GaYN$_{2}$ (space group P3m1) by GGA-PBEsol → volume 15 Å³ per atom
NiPdGeSi (space group Pm) by MACE-MPA-0 (machine-learned potential) → Hill shear modulus 56.38 GPa, Young's modulus E in the Hill approximation 148.8 GPa
MgCdSi2As2P2 (space group P-4), 2 + 2 superlattice by r²SCAN → electron band mass 0.47 m_e
Ir2Ni2GeSi3 (space group Pm) by GGA-PBE → density of electronic states g(E) within roughly 0.4 eV on either side of the Fermi level 0.326 states/eV per atom
HfSeTe, sheet by PBE+rVV10L → density of electronic states g(E) within roughly 0.2 eV on either side of the Fermi level 0.226 states/eV per atom
CuAu-ordered GaP$_{0.5}$As$_{0.5}$ (space group P$\bar{4}$m2) by GFN1-xTB (tight binding) → Hill shear modulus 32.64 GPa, Young's modulus E in the Hill approximation 83.49 GPa, elastic constant C$_{11}$ 112.3 GPa, elastic constant C$_{12}$ 29.84 GPa, elastic constant C$_{13}$ 46.94 GPa, elastic constant C$_{33}$ 94.21 GPa
K2PtS2 (space group Immm) by PET-MAD-S 1.6 (machine-learned potential) → ΔE$_{f}$ -1.2 eV per atom
InS, sheet by HSE06 → conduction band minimum below the vacuum level 4.2 eV